- In5GaN4As2 (P31m): PBE0 calculated smallest direct gap 0.569 eV
- Co (Fm-3m), fcc (A1) input geometry: PBEsol magnetic moment 1.64 μB per atom; vs experiment: saturation moment per atom 1.7 μB (fcc, approximate value)